{"compound": "a-InGaZnO (In:Ga:Zn = 1:1:2)", "system": "Ga atom (bonded to 5 O at 1.85 to 2.01 Å), sample 1, generated by quenching, no defect introduced", "method": "HSE06 on r2SCAN geometries", "remark": "such values missed their lab check; a learned potential made the glass", "⁷¹Ga QCC (C_Q) [MHz]": -12.4}
{"compound": "hydrogen interstitial defect in a-Ga-Zn-O, Ga/Zn = 5/1", "system": "174-atom supercell, sample 7", "method": "HISS + transition-state theory with r2SCAN prefactors", "remark": "a learned potential made the glass; the activation energy is too high, to judge by measurements", "defect diffusivity at 100 °C in charge state +1, as log10(D in cm²/s)": -19.6, "defect diffusivity at 200 °C in charge state +1, as log10(D in cm²/s)": -15.8, "defect diffusivity at 300 °C in charge state +1, as log10(D in cm²/s)": -13.2, "defect diffusivity at 400 °C in charge state +1, as log10(D in cm²/s)": -11.4}
{"compound": "CHNH2* → CNH2* + H* on Al/Ir-terminated IrAl(110)", "method": "r2SCAN+rVV10//rev-vdW-DF2", "remark": "not checked against measurements", "energy of reaction with all species adsorbed separately [eV]": -0.38}
{"compound": "reaction Ru(CH2CHCHCH2)(PhEt)* + O* → Ru(PhEt)* + CH2CHCHCH2O* on Ru(0001)", "system": "PhEt: ethylbenzene", "method": "harmonic transition-state theory on r2SCAN+rVV10//rev-vdW-DF2", "remark": "the same calculation in rev-vdW-DF2 missed its lab check on barriers; only an estimate, as no saddle converged", "log10 of the forward rate coefficient in s⁻¹ per surface site at 200 °C, for unit coverages of the reactants": -8.1, "log10 of the forward rate coefficient in s⁻¹ per surface site at 300 °C, for unit coverages of the reactants": -4.4, "log10 of the forward rate coefficient in s⁻¹ per surface site at 400 °C, for unit coverages of the reactants": -1.7, "300 °C reverse rate constant per site at unit coverages, log10(k/s⁻¹)": -1.7}
{"compound": "otherwise H-covered Si(001)-2×1 with rebonded SB steps", "system": "reaction SiH3CH3(g) → SiH2CH3* + H* (dissociative adsorption) at two neighbouring rebonded atoms at a step's foot (bare Ge and bare Ge), 4.73 nm² cell", "method": "transition-state theory on rev-vdW-DF2//r2SCAN+rVV10", "remark": "r2SCAN+rVV10 missed its lab check on barriers", "log10 of the rate in s⁻¹ per unoccupied site for gas-phase reactant at 1 Torr crossing the barrier at 400 °C": 4.4, "log10 of the rate in s⁻¹ per unoccupied site for gas-phase reactant at 1 Torr crossing the barrier at 600 °C": 3.9, "log10 of the rate in s⁻¹ per unoccupied site for gas-phase reactant at 1 Torr crossing the barrier at 800 °C": 3.7, "log10 of the rate in s⁻¹ per unoccupied site for gas-phase reactant at 1 Torr crossing the barrier at 1000 °C": 3.5, "lg(k/s⁻¹), adsorbed state → TS, at 400 °C": 10.6, "lg(k/s⁻¹), adsorbed state → TS, at 600 °C": 11.0}
{"compound": "dissociative attachment process e + FeH(CO)3 → H + Fe(CO)3⁻ in the gas phase", "method": "PBE0-D3(BJ)//ωB97X-D3(BJ)", "remark": "not checked against measurements; a ground state's spin is unsure", "thermochemical threshold at 0 K [eV]": 0.93}
{"compound": "gas-phase reaction InH2(NMe2) → InH + HNMe2", "method": "ωB97M-V//PBE0-D3(BJ)", "remark": "not checked against measurements", "ΔH‡ (298 K), one step [kJ mol⁻¹]": 208.3, "single-step barrier height in Gibbs free energy at 298 K and 1 bar [kJ mol⁻¹]": 205, "single-step barrier height in Gibbs free energy at 500 K and 1 bar [kJ mol⁻¹]": 203, "single-step barrier height in Gibbs free energy at 700 K and 1 bar [kJ mol⁻¹]": 202}
{"compound": "monoclinic IGZO (InGaZnO4)", "space_group": "P2/m, monoclinic", "system": "complex formed by a Zn-on-Ga antisite defect and H at an interstitial site, Ga and Zn ordered in rows, charge 0, atom: O with 1 Ga at 1.86 Å and 3 Zn at 1.94 to 2.23 Å, 1.9 Å from the defect", "method": "r²SCAN", "ground-state Bader charge of O [e]": -1.29, "Δq_Bader(O) relative to the pristine bulk [e]": 0.01}